With r2SCAN meta-GGA, we obtain for Y2Ti2Co15 [R-3m] a density of states at the Fermi level of 0.62 per eV per atom.
With r2SCAN meta-GGA, we obtain for ScHfCu4 [F-43m] a density of states at the Fermi level of 0.71 per eV per atom.
With r2SCAN meta-GGA, we obtain for W7Mo4Cr [P1] a density of states at the Fermi level of 0.45 per eV per atom.
Calculations on CaHfPt2 [P4/mmm] with r2SCAN meta-GGA yield a density of states at the Fermi level of 0.52 per eV per atom.
Calculations on Zr3CoNi [C2/m] with r2SCAN meta-GGA yield a density of states at the Fermi level of 0.82 per eV per atom.
With r²SCAN+rVV10, we obtain for Y6SbSe5 [C2/m] a density of states at the Fermi level of 0.43 per eV per atom.
Calculations on Ba3Pt2Zn9 [Immm] with r2SCAN meta-GGA yield a density of states at the Fermi level of 0.51 per eV per atom.
Calculations on Mn2Pt5Cu [I4/mmm] with r2SCAN meta-GGA yield a density of states at the Fermi level of 0.46 per eV per atom.
With r2SCAN meta-GGA, we obtain for CaMg9Pt2 [I41/amd] a density of states at the Fermi level of 0.56 per eV per atom.
With r2SCAN meta-GGA, we obtain for La2YPt9 [R-3m] a density of states at the Fermi level of 0.84 per eV per atom.
Calculations on Y2Co2B2C [C2/m] with r2SCAN meta-GGA yield a density of states at the Fermi level of 0.40 per eV per atom.
With r²SCAN+U, we obtain for Sr2FeRhO6 [R-3] a density of states at the Fermi level of 0.28 per eV per atom.